With WC, we obtain for a (0001) film of Fe2Al (about 10 Å thick ({111} on the underlying cubic axes), with Co for the outermost Fe) a density of states within about 0.2 eV of the Fermi level of 0.875 states/eV per atom, a spin polarisation near the Fermi level of -53.63 % and a largest spin moment on one atom of 2.200 μB.
Calculations on the (11-20) surface of La2PtAl in R3m (9.1 Å film) with optPBE-vdW yield a density of states within about 0.2 eV of the Fermi level of 1.037 states/eV per atom.
With MS0, we obtain for a 2D slab of Hf3Se2 in No. 139 (3 monolayers) a density of states within about 0.2 eV of the Fermi level of 0.302 states/eV per atom.
Calculations on the GaNbZr(100) surface in No. 129 (7.6 Å slab) with DFT-HSE06 yield a density of states within about 0.2 eV of the Fermi level of 0.641 states/eV per atom.
With DFT-r2SCAN, we obtain for a (110)-oriented film of CuTiHf (≈11-Å-thick layer) a density of states within about 0.2 eV of the Fermi level of 0.999 states/eV per atom.
Calculations on the Pb2Lu(100) surface in No. 139 (7.7 Å slab) with HISS yield a density of states within about 0.2 eV of the Fermi level of 0.757 states/eV per atom.
With DFT-HSE06, we obtain for the SnZnTi2(100) surface in No. 139 (8.0 Å slab) a density of states within about 0.2 eV of the Fermi level of 0.585 states/eV per atom.
Calculations on the (010) surface of CoIn2 in Fddd (9.4 Å film) with HSEsol yield a density of states within about 0.2 eV of the Fermi level of 0.271 states/eV per atom, a spin polarisation near the Fermi level of 21.18 % and a largest spin moment on one atom of 1.706 μB.
With HISS, we obtain for the Al4CuPdCa2(010) surface in No. 38 (8.3 Å slab) a density of states within about 0.2 eV of the Fermi level of 0.447 states/eV per atom.
With DFT-r2SCAN, we obtain for the (110) surface of CoPt4Zn in P4/mmm (5.8 Å film) a density of states within about 0.2 eV of the Fermi level of 0.890 states/eV per atom, a spin polarisation near the Fermi level of -29.55 % and a largest spin moment on one atom of 2.319 μB.
Calculations on the Cu2Nb(101) surface in No. 139 (10.5 Å slab) with HSE12s yield a density of states within about 0.2 eV of the Fermi level of 0.521 states/eV per atom.
With DFT-PBEsol, we obtain for Al3Cu2Rh in No. 164 a density of states within about 0.2 eV of the Fermi level of 0.227 states/eV per atom, a shear modulus (Hill average) of 64.95 GPa, a Young's modulus (Hill average) of 171.4 GPa, an elastic constant C11 of 276.0 GPa, an elastic constant C12 of 119.0 GPa and an elastic constant C13 of 81.77 GPa.
With DFT-HSE06, we obtain for the CuY2Ca(110) surface in No. 123 (9.9 Å slab) a density of states within about 0.2 eV of the Fermi level of 0.678 states/eV per atom.
Calculations on the SnPt5(100) surface in No. 65 (10.0 Å slab) with DFT-r2SCAN yield a density of states within about 0.2 eV of the Fermi level of 0.696 states/eV per atom.
Calculations on the Ni5Pd2Co2(100) surface in No. 12 (20.5 Å slab) with DFT-r2SCAN yield a density of states within about 0.2 eV of the Fermi level of 0.919 states/eV per atom, a spin polarisation near the Fermi level of -68.79 % and a largest spin moment on one atom of 2.208 μB.
With DFT-HSE06, we obtain for the (001) surface of CaIrP in P213 (9.2 Å film) a density of states within about 0.2 eV of the Fermi level of 0.446 states/eV per atom.
Calculations on the Al2MgBaSi(100) surface in No. 44 (9.0 Å slab) with DFT-HSE06 yield a density of states within about 0.2 eV of the Fermi level of 0.241 states/eV per atom.
With GAM, we obtain for the ordered Mg0.2Zn0.8Zr(101) surface in No. 123 (13.0 Å slab) a density of states within about 0.2 eV of the Fermi level of 0.834 states/eV per atom.
Calculations on a (001)-oriented film of Zn4Cu2Y3 (slab thickness of about 8 Å, indexed in the ordered cell, Y atoms nearest the surface replaced with Sc) with HSE12s yield a density of states within about 0.2 eV of the Fermi level of 0.671 states/eV per atom.
Calculations on the Ni3CoFe2(10-10) surface in No. 164 (4.3 Å slab) with DFT-PBEsol yield a density of states within about 0.2 eV of the Fermi level of 1.297 states/eV per atom, a spin polarisation near the Fermi level of -73.40 % and a largest spin moment on one atom of 2.827 μB.
Calculations on the Hg2U(11-20) surface in No. 191 (10.1 Å slab) with DFT (LDA) yield a density of states within about 0.2 eV of the Fermi level of 2.238 states/eV per atom, a spin polarisation near the Fermi level of 60.41 % and a largest spin moment on one atom of 2.540 μB.
Calculations on the AuPt2Te3(0001) surface in No. 164 (10.2 Å slab) with SOGGA yield a density of states within about 0.2 eV of the Fermi level of 0.322 states/eV per atom.
Calculations on the CuPdPtHf(100) surface in No. 119 (7.9 Å slab) with DFT-PBEsol yield a density of states within about 0.2 eV of the Fermi level of 0.833 states/eV per atom.
Calculations on a (111)-oriented film of TaH2 (thickness of about 10 Å, with substitution of the outermost H by O) with HSE12 (remark: doubtful: the average over energy may be far from the value at the Fermi level itself, and can even change the other way) yield a density of states within about 0.2 eV of the Fermi level of 0.366 states/eV per atom.